Calculated properties

At the r2SCAN+U level, CaLaMnSbO6 in Pc shows a shear modulus of 64 GPa and a Young's modulus of 168 GPa.

According to GGA-PBEsol, Sr3AlAs3 in Cmce, #64 has a computed band gap of 0.9 eV.

At the r2SCAN, from the Fermi surface level, SrPd6Al4 in P-6m2, #187 shows a mean plasma frequency of 3.86 eV.

According to r²SCAN, Ti6Zn7 in R-3m has a density of 6.29 g/cm³, an energy above competing phases of 17 meV/atom, a cohesive energy of 3.21 eV/atom and a states at Fermi level of 0.60 per eV per atom.

According to r2SCAN+rVV10, Sb(TeO3)Cl in Pnma, #62 has a density of 5.08 g/cm³, an energy above competing phases of -15 meV/atom and a cohesive energy of 3.79 eV/atom.

According to r²SCAN, the (10-12) surface of HgHf4N3 in P63/mmc has a surface energy of 2.0 J/m2.

According to r²SCAN, the (20-1) surface of Li2Ga2TeSe3 in C2 has a surface energy of 0.4 J/m2.

According to r²SCAN, Y3Pd2Si3 in Cmcm, #63 has an energy of formation of -1.0 eV/atom.

At the r2SCAN's bands and phonons, by Fröhlich's formula level, KLi2SbS4 in I-42m, #121 shows a Fröhlich coupling α of the more strongly coupled carrier, with r2SCAN's phonons of 2.9.

According to the study of a defect (r2SCAN, along one configuration coordinate), Ca on Sc's site in Sc2O3 in R-3c has a width of the defect's emission band at half its height, at 300 K of 0.70 eV and a defect's Huang-Rhys factor of 18.2.

According to r²SCAN, Hf2CBi in P6_3/mmc, #194 has an energy of formation of -0.7 eV/atom.

At the r2SCAN+U level, a SrNi4O8(0001) slab in R-3m, #166 (remark: about 3.3 eV more on a face of like energy) shows a semilocal electron affinity of 1.96 eV and a semilocal ionisation energy of 2.48 eV.